formula	space group	theory	atomic volume [Å³ per atom]
Ti3Co2Al3	P-62m	hybrid DFT (HSE06)	14.3